First-principles data

## NaTlCl2 (P63/mmc, #194)
r²SCAN+rVV10 results
volume: 26.2 Å³ per atom

## Sr2Mn4GeP3 (C2/m)
r2SCAN meta-GGA results
energy of formation: -0.86 eV per atom

## KNd(SO4)2 (P-1, #2)
r²SCAN+rVV10 results
density: 4.03 g/cm³
energy above competing phases: -41 meV/atom
measured: density 3.7 g/cm³ (triclinic, pycnometry)

## Ba4Cu3CrO8 (P42/mmc, #131)
r²SCAN+U results
largest atomic moment: 2.48 μB
magnetisation: 0.00 T
lead of parallel spins over the best other order: -30 meV per magnetic atom